Simulation summary

In$_2$N$_3$Ti$_5$(10$\bar{1}$1) surface (#166) | PBEsol | surface formation energy: 1.82 J/m^2
Fe7Ga3 (C2/m), (20-1) surface | r2SCAN | surface formation energy: 1.87 J/m^2
CaHfIr$_2$(001) surface (#123) | PBEsol | surface formation energy: 1.25 J/m^2
Ga2SiSe (Pna21), (110) surface | r2SCAN | surface formation energy: 0.60 J/m^2
Mn$_3$Pd$_5$(221) surface (#65) | r2SCAN | surface formation energy: 1.56 J/m^2
Mo$_5$Nb$_6$Os(121) surface (#71) | r2SCAN | surface formation energy: 3.07 J/m^2
BBeW$_2$(102) surface (#38) | r2SCAN | surface formation energy: 3.54 J/m^2
Bi$_7$CoNi$_8$Y$_8$(111) surface (#216) | r2SCAN | surface formation energy: 1.29 J/m^2
KCd11(CN2)12 (C2/m), (33-1) surface | r2SCAN | surface formation energy: 0.36 J/m^2
Hf2Be2Ga (P4/mbm), (211) surface | r2SCAN | surface formation energy: 2.31 J/m^2
NZr$_3$(11$\bar{2}$2) surface (#182) | r2SCAN | surface formation energy: 2.09 J/m^2
Zn3Al2Te6 (C2), (21-1) surface | r2SCAN+rVV10 | surface formation energy: 0.51 J/m^2
GaN$_2$Ti$_3$(10$\bar{1}$2) surface (#194) | r2SCAN | surface formation energy: 1.97 J/m^2
As$_4$Ni$_8$Pd$_3$(111) surface (#225), no spin | r2SCAN | surface formation energy: 1.48 J/m^2
Ba$_8$O$_{48}$SnSr$_8$Ti$_{15}$(110) surface (#44) | r2SCAN | surface formation energy: 1.15 J/m^2
IMoS(311) surface (#216) | r2SCAN (remark: may be polar) | surface formation energy: 0.44 J/m^2
bcc Ta(211) surface | r2SCAN | surface formation energy: 2.94 J/m^2; vs measured: Ta (Im-3m): mean surface energy = 2.5 J/m² (solid at melting point)
Ba$_4$CoO$_6$(01$\bar{1}$2) surface (#167), no spin | r2SCAN+rVV10 | surface formation energy: 0.99 J/m^2
La$_4$Pb$_3$(100) surface (#220) | PBEsol | surface formation energy: 0.90 J/m^2
YZn8In7Al8O32 (C2/m), (001) surface | r2SCAN | surface formation energy: 1.30 J/m^2
C$_2$F$_4$O$_4$S(10$\bar{1}$) surface (#14) | r2SCAN+rVV10 | surface formation energy: 0.13 J/m^2
rhombohedral Sb (R-3m), (0001) surface | r2SCAN | surface formation energy: 0.15 J/m^2
As$_4$Ga$_4$HgS(11$\bar{2}$3) surface (#160) | r2SCAN+rVV10 | surface formation energy: 0.82 J/m^2
MgIn2S4 (Fd-3m), (211) surface | r2SCAN | surface formation energy: 0.61 J/m^2
GePdTb(201) surface (#62) | r2SCAN | surface formation energy: 1.34 J/m^2
As$_3$Ga$_5$Te$_3$(010) surface (#25) | r2SCAN+rVV10 | surface formation energy: 0.55 J/m^2
AlCoMn$_2$(311) surface (#216) | r2SCAN | surface formation energy: 2.32 J/m^2
AsNb$_5$Si$_2$(111) surface (#140) | r2SCAN+rVV10 | surface formation energy: 2.59 J/m^2
CeHf$_2$N$_4$(023) surface (#63) | r2SCAN+rVV10 | surface formation energy: 1.91 J/m^2
MgTi$_3$(111) surface (#221) | r2SCAN | surface formation energy: 1.65 J/m^2
TaO2 (P21/c), (101) surface | r2SCAN | surface formation energy: 1.40 J/m^2
SrCu2Sn2 (C2/m), (310) surface | r2SCAN | surface formation energy: 0.68 J/m^2